{"formula": "MgNb3Ru4", "sg": "I4/mmm, No. 139", "xc": "r2SCAN meta-GGA", "bulk modulus [GPa]": 228}
{"formula": "Sc3GaN2", "sg": "P63/mmc", "case": "(10-10) surface", "xc": "r2SCAN meta-GGA", "r2SCAN E_ads(H2, molecular) [eV]": -0.17}
{"formula": "CaZn2N2", "sg": "P-3m1", "xc": "r2SCAN, without spin-orbit coupling, at 300 K", "m*_DOS,e [m0]": 0.16, "valence-band DOS effective mass [m0]": 1.37}
{"formula": "La3Ni2Sn3", "sg": "Cmcm, No. 63", "xc": "DFT (PBEsol)", "calculated band gap [eV]": 0.0}
{"formula": "InSb2Se3", "sg": "P-3m1, No. 164", "xc": "r2SCAN+rVV10", "bulk modulus [GPa]": 32}
{"formula": "Ti4CN2", "sg": "Cmcm", "xc": "r2SCAN meta-GGA", "bulk modulus [GPa]": 250}
{"formula": "Ti2SiAs3", "sg": "P-4m2", "case": "(001) surface", "xc": "r2SCAN meta-GGA", "surface energy γ [J/m²]": 0.9}
{"formula": "ordered SnSe0.75S0.25", "sg": "R3m, No. 160", "case": "(11-23) surface plane", "xc": "r2SCAN meta-GGA", "surface energy γ [J/m²]": 0.1}